Calculated properties

Ni₅Si (space group Pmmn), (010) face, 10.9 Å thin film by r2SCAN+rVV10 -> work function φ 4.5 eV
La₃Au₂Si₄ (space group C2/m), (001) face, 8.3 Å thin film by DFT-LDA -> work function φ 4.1 eV
Bi₃InSb₂Te₉, Sn at the Sb position (site 2 of 2) in a sheet, 1 out of 4 by DFT (PBEsol) (remark: doubtful) -> work function φ 5.1 eV
WPtCu (space group P4/nmm), (100) face, 5.5 Å thin film by hybrid DFT (HSE06) -> work function φ 4.6 eV
TaRh₂ (space group Cmmm), (010) face, 6.0 Å thin film by DFT (r2SCAN) -> work function φ 4.8 eV
Ti2Co, (001) film, about 10 Å thick ({100} on the underlying cubic axes), with V for the outermost Ti by DFT (PBEsol) (remark: doubtful) -> work function φ 3.8 eV
ZrVSb, (100) film, about 8 Å thick (on the ordered crystal's own axes), with Bi for the outermost Sb by DFT (r2SCAN) (remark: doubtful: the cells may be in different spin or electronic states, so their differences needn't come from the stated change) -> work function φ 4.2 eV
Ta₈Sn (space group I4/mmm), (100) face, 19.6 Å thin film by r2SCAN+SOC -> work function φ 4.0 eV
half-Heusler HfRhAs, (110) face, 10.6 Å thin film by DFT (r2SCAN) -> work function φ 3.9 eV
Ba2MgAu (space group R3m), (11-20) surface, 4.7 Å film by DFT (r2SCAN) -> work function φ 2.5 eV
RuCuZn₂ (space group Fm-3m), (110) face, 4.2 Å thin film by DFT (PBEsol) -> work function φ 4.5 eV
MgLaPdSi₂ (space group I-4m2), (100) face, 12.5 Å thin film by TASK -> work function φ 3.5 eV